DFT results

Mn₂NdSr₃O₈ (Amm2, #38) / PBE+U (remark: 4f levels left out) / calculated gap between occupied and unoccupied bands at the sampled k-points (may overestimate the band gap, reported as 0 below 0.1 eV) 0.00 eV
trirutile Cr₂TeO₆ / DFT-r2SCAN / calculated gap between occupied and unoccupied bands at the sampled k-points (may overestimate the band gap, reported as 0 below 0.1 eV) 1.72 eV
Er2Mn3Sb3O14 (C2/m) / PBE+U (remark: 4f levels left out) / calculated gap between occupied and unoccupied bands at the sampled k-points (may overestimate the band gap, reported as 0 below 0.1 eV) 1.24 eV
NdNi9Au2 (R-3m) / DFT-PBE (remark: 4f levels left out) / calculated gap between occupied and unoccupied bands at the sampled k-points (may overestimate the band gap, reported as 0 below 0.1 eV) 0.00 eV
In₄Co₂Lu₅ (Pbam, #55) / DFT-PBE / calculated gap between occupied and unoccupied bands at the sampled k-points (may overestimate the band gap, reported as 0 below 0.1 eV) 0.00 eV
SmNiSi3 (Cmmm) / DFT-PBE (remark: 4f levels left out) / calculated gap between occupied and unoccupied bands at the sampled k-points (may overestimate the band gap, reported as 0 below 0.1 eV) 0.00 eV
RbCoP3O9 (P-6c2) / PBE+U / calculated gap between occupied and unoccupied bands at the sampled k-points (may overestimate the band gap, reported as 0 below 0.1 eV) 3.35 eV
MnSb2O4 (P42/mbc) / PBE+U / calculated gap between occupied and unoccupied bands at the sampled k-points (may overestimate the band gap, reported as 0 below 0.1 eV) 1.79 eV
Ag₂Fe₃TeO₈ (P-1, #2) / PBE+U / calculated gap between occupied and unoccupied bands at the sampled k-points (may overestimate the band gap, reported as 0 below 0.1 eV) 0.32 eV
Fe₈MnCa₄O₁₇ (C2, #5) / DFT-r2SCAN / calculated gap between occupied and unoccupied bands at the sampled k-points (may overestimate the band gap, reported as 0 below 0.1 eV) 0.00 eV
CrGe₉O₂₀ (C2/m, #12) / DFT-r2SCAN / calculated gap between occupied and unoccupied bands at the sampled k-points (may overestimate the band gap, reported as 0 below 0.1 eV) 0.47 eV
MnTiSr₂O₆ (Fm-3m, #225) / DFT-r2SCAN / calculated gap between occupied and unoccupied bands at the sampled k-points (may overestimate the band gap, reported as 0 below 0.1 eV) 1.90 eV
Au2FeVF7 (Imma) / PBE+U / calculated gap between occupied and unoccupied bands at the sampled k-points (may overestimate the band gap, reported as 0 below 0.1 eV) 0.53 eV
Ga₃Ir₂Eu (Cmcm, #63) / PBE+U / calculated gap between occupied and unoccupied bands at the sampled k-points (may overestimate the band gap, reported as 0 below 0.1 eV) 0.00 eV
NaNi3F7 (Imma) / DFT-r2SCAN / calculated gap between occupied and unoccupied bands at the sampled k-points (may overestimate the band gap, reported as 0 below 0.1 eV) 1.33 eV
Sr4Gd3Cu3 (P63mc) / PBE+U / calculated gap between occupied and unoccupied bands at the sampled k-points (may overestimate the band gap, reported as 0 below 0.1 eV) 0.00 eV